Calculated properties

CoFe3(PO4)4 [Pm, no. 6] by Boltzmann equation in r2SCAN+U (remark: without scattering by spins) => r2SCAN+U Boltzmann-transport phonon thermal conductivity anisotropy factor (highest/lowest direction) at T = 300 K 1.02, lowest directional κ_L at 300 K (r2SCAN+U, phonon BTE) 6.77 W/m-K, directionally averaged κ_L at 300 K (BTE, r2SCAN+U) 6.84 W/m-K
MnPdPt2O6 [R3, no. 146] by Boltzmann equation in r2SCAN+U (remark: without scattering by spins) => r2SCAN+U Boltzmann-transport phonon thermal conductivity anisotropy factor (highest/lowest direction) at T = 300 K 1.82, lowest directional κ_L at 300 K (r2SCAN+U, phonon BTE) 9.60 W/m-K, average κ_lat (r2SCAN+U, 300 K) 14.8 W/m-K
Na4NiRuO6 [C2, no. 5] by Boltzmann equation in r2SCAN+U (remark: without scattering by spins) => r2SCAN+U Boltzmann-transport phonon thermal conductivity anisotropy factor (highest/lowest direction) at T = 300 K 1.39, lowest directional κ_L at 300 K (r2SCAN+U, phonon BTE) 3.24 W/m-K, average κ_lat (r2SCAN+U, 300 K) 3.75 W/m-K
NiAu2GeO4 [P2/m, no. 10] by Boltzmann equation in r2SCAN+U (remark: without scattering by spins) => r2SCAN+U Boltzmann-transport phonon thermal conductivity anisotropy factor (highest/lowest direction) at T = 300 K 1.62, lowest directional κ_L at 300 K (r2SCAN+U, phonon BTE) 14.72 W/m-K, average κ_lat (r2SCAN+U, 300 K) 19.16 W/m-K
Mg2FeGaAl2O8 [P222_1, no. 17] by Boltzmann equation in r2SCAN+U (remark: without scattering by spins) => r2SCAN+U Boltzmann-transport phonon thermal conductivity anisotropy factor (highest/lowest direction) at T = 300 K 1.19, lattice thermal conductivity κ_l along the lowest-conductivity direction, calculated with r²SCAN+U at 300 K 18.1 W/m-K, directionally averaged κ_L at 300 K (BTE, r2SCAN+U) 19.91 W/m-K
CuTi2O5 [C2/c, no. 15] by Boltzmann equation in r2SCAN+U (remark: without scattering by spins) => r2SCAN+U Boltzmann-transport phonon thermal conductivity anisotropy factor (highest/lowest direction) at T = 300 K 1.41, lowest directional κ_L at 300 K (r2SCAN+U, phonon BTE) 4.77 W/m-K, directionally averaged κ_L at 300 K (BTE, r2SCAN+U) 5.45 W/m-K